Task: estimate the DFT (r2SCAN) result for ZrNiCu2 (space group #62).
Answer: density 8.25 g/cm³, energy above competing phases 60 meV/atom, cohesive energy 4.75 eV/atom and states at Fermi level 0.53 per eV per atom

Task: estimate the r2SCAN+rVV10 result for TaCo2As3 (space group Cmcm).
Answer: formation energy -0.07 eV per atom